DFT results

With GGA-PBEsol, we obtain for L21 InPd$_{2}$Sc a DOS near E$_{F}$ (about ±0.2 eV) of 0.495 states/eV per atom, a mean Fermi velocity ⟨v$_{F}$⟩ of 6.442 10⁵ m/s, a polarization-averaged intraband plasma energy of 5.759 eV and a ρ$_{0λ}$ averaged over transport directions of 9.896 10⁻¹⁶ Ω m².